* Ga5AgGd3 [P-62m, No. 189]: r²SCAN theoretical density 8.14 g/cm3, energy above the convex hull of competing phases 29 meV per atom, E_coh per atom 3.88 eV per atom, density of states at the Fermi level 0.42 per eV per atom
* TiCrO3 [P-1, No. 2]: r2SCAN+U average volume per atom 10.2 Å³/atom